Q: What does r2SCAN+rVV10 give for a (112)-oriented surface of ZrPd2 (Immm)?
A: The work function φ is 4.0 eV.

Task: estimate the r2SCAN+rVV10 result for a (11-22)-oriented surface of HfSe (P-6m2).
Answer: work function φ 3.2 eV

Task: estimate the r2SCAN result for a (10-1)-oriented surface of ZrNb5C6 (C2/m).
Answer: work function φ 3.5 eV

Q: What does r2SCAN+rVV10 give for the (11-22) surface of SbTe2 (P-3m1)?
A: The work function φ is 4.6 eV.